Calculated properties

r2SCAN+SOC gives BaAg2As2 (space group I4/mmm, tetragonal) an average DOS within approximately ±0.4 eV of the Fermi level of 0.301 states/eV per atom. DFT (PBE) gives Pb on the Nb site in TaNbCN (space group Pmm2, orthorhombic) (1 in 8) an average DOS within approximately ±0.4 eV of the Fermi level of 0.406 states/eV per atom. DFT (PBEsol) gives Sc on the Ca site in CaCdPb (space group P-62m, hexagonal) (16.7% Sc) an average DOS within approximately ±0.4 eV of the Fermi level of 0.308 states/eV per atom. r2SCAN meta-GGA gives Mn on the Re site in ThReB4 (space group Cmmm, orthorhombic) (1 in 4) (remark: doubtful: a missing or small moment may come from starting with too little spin, or none) an average DOS within approximately ±0.4 eV of the Fermi level of 0.254 states/eV per atom. r2SCAN meta-GGA predicts that Y on the Li site in B2 LiHg (1 in 16) has an average DOS within approximately ±0.4 eV of the Fermi level of 0.335 states/eV per atom. DFT-LDA predicts that cubic NiO (remark: doubtful) has an average DOS within approximately ±0.4 eV of the Fermi level of 1.059 states/eV per atom. AM05 gives Mn (space group Fm-3m, cubic) (remark: doubtful) an average DOS within approximately ±0.4 eV of the Fermi level of 1.412 states/eV per atom. PBE+D3(BJ) predicts that Sb on the S site (site 6 of 8) in W2MoVS8 (space group P3m1, trigonal) (3.12% Sb) has an average DOS within approximately ±0.4 eV of the Fermi level of 0.248 states/eV per atom, a spin polarization ratio near the Fermi energy of -16.71 %, a net μ_spin per cell of 2.986 μ_B and a maximum spin magnetic moment on a single atom of 0.697 μ_B. DFT (PBE) gives a neutral Ir vacancy (site 2 of 2) in ZrTaIr2Si2 (space group Pmn21) (24-atom cell) an average DOS within approximately ±0.4 eV of the Fermi level of 0.528 states/eV per atom. AM05 predicts that As on the Ge site in Si2CGe (space group P-4m2, tetragonal) (1 in 8) has an average DOS within approximately ±0.4 eV of the Fermi level of 0.145 states/eV per atom. DFT-LDA gives a neutral Zr vacancy (site 2 of 2) in Zr4CrN5 (space group Immm) (30-atom cell) (remark: doubtful: the run may have ended in a false, metastable or unconverged electronic or spin state) an average DOS within approximately ±0.4 eV of the Fermi level of 0.620 states/eV per atom, a net μ_spin per cell of 0.000 μ_B and a maximum spin magnetic moment on a single atom of 0.000 μ_B. DFT (PBE) predicts that S on the B site (site 1 of 2) in FeNiB2 (space group Pmc21, orthorhombic) (25% S) has an average DOS within approximately ±0.4 eV of the Fermi level of 0.616 states/eV per atom, a spin polarization ratio near the Fermi energy of -35.72 %, a net μ_spin per cell of 2.894 μ_B and a maximum spin magnetic moment on a single atom of 1.543 μ_B.